Within transition-state theory on r2SCAN+rVV10 (no better than guessing on published processes), the initial uptake of dichlorobis(cyclopentadienyl)hafnium after the inhibitor bis(dimethylamino)dimethylsilane (100 Pa; a layer with a one-molecule gap in each cell wherever it stays) on bare Cu(111) surface relative to amorphous HfO$_2$ with 6.7 OH nm⁻² (under 10 Pa of precursor) (remark: this method missed its lab check on sticking probabilities; first steps on ideal surfaces, not a film's selectivity; one patch of a glass that a learned potential made; the limits are for a further step that takes 1 s or no time; this approach missed its lab check on selectivity; uptake on Cu(111) may be too high; uptake on HfO2 is rough) is found to have a lower limit of log10 of the uptake rate on Cu(111) over that on HfO2 (150 °C) of -3.1, a lower limit of log10 of the uptake rate on Cu(111) over that on HfO2 (250 °C) of 0.4, a lower limit of log10 of the uptake rate on Cu(111) over that on HfO2 (350 °C) of 0.2, a upper limit of log10 of the uptake rate on Cu(111) over that on HfO2 (150 °C) of 6.1, a upper limit of log10 of the uptake rate on Cu(111) over that on HfO2 (250 °C) of 5.7 and a upper limit of log10 of the uptake rate on Cu(111) over that on HfO2 (350 °C) of 5.3.